DFT results

## ZnS$_{2}$ (zinc disulfide) in #205, temperature: 300
HSE results
phonon thermal conductivity along c at 300 K from Boltzmann transport calculations with the HSE06 hybrid functional: 2.86 W/mK

## K$_{6}$LiCu$_{3}$Si$_{2}$As$_{6}$ in #155, (10$\bar{1}$0)-oriented surface
r²SCAN+rVV10 results
E$_{surf}$: 0.63 J/m2